DFT results

| Formula | System | Theory | Remark | Result |
|---|---|---|---|---|
| freestanding (112)-oriented tetragonal Hf₀.₅Zr₀.₅O₂ (P42/nmc) thin film with a thickness of 8 cation layers | bare slab with cations ordered in alternating Hf and Zr planes, Miller indices for a 3.6 × 3.6 × 5.2 Å cell | r2SCAN+rVV10 | not checked against measurements; the film left that phase as it relaxed, and what it became depends on the search | average bond length in cation layer 1 from the surface (averaged over both surfaces) 2.068 angstrom; average bond length in cation layer 2 from the surface (averaged over both surfaces) 2.130 angstrom; average bond length in cation layer 3 from the surface (averaged over both surfaces) 2.133 angstrom; average bond length in cation layer 4 from the surface (averaged over both surfaces) 2.138 angstrom |
| unsupported 8-cation-layer (001) slab cleaved from ferroelectric o-ZrO₂ (Pca21) | bare surfaces, in-plane lattice vectors optimized, as-cleaved areas, polar c-axis, faces assigned from the as-cleaved polarization | r2SCAN+rVV10 | not checked against measurements; the film left that phase as it relaxed, and what it became depends on the search | ⟨d_bond⟩ in cation layer 1 from the P+ face 2.060 angstrom; ⟨d_bond⟩ in cation layer 2 from the P+ face 2.120 angstrom; ⟨d_bond⟩ in cation layer 3 from the P+ face 2.127 angstrom; ⟨d_bond⟩ in cation layer 4 from the P+ face 2.131 angstrom; ⟨d_bond⟩ in cation layer 5 from the P+ face 2.131 angstrom; ⟨d_bond⟩ in cation layer 6 from the P+ face 2.127 angstrom |
| Pbcn HfO₂ (111) slab in vacuum (8 cation layers) | indices based on a 4.9 × 5.7 × 5.2 Å unit cell, bare surfaces | r2SCAN+rVV10 | not checked against measurements | average bond length in cation layer 1 from the surface (averaged over both surfaces) 2.046 angstrom; average bond length in cation layer 2 from the surface (averaged over both surfaces) 2.080 angstrom; average bond length in cation layer 3 from the surface (averaged over both surfaces) 2.080 angstrom; average bond length in cation layer 4 from the surface (averaged over both surfaces) 2.082 angstrom |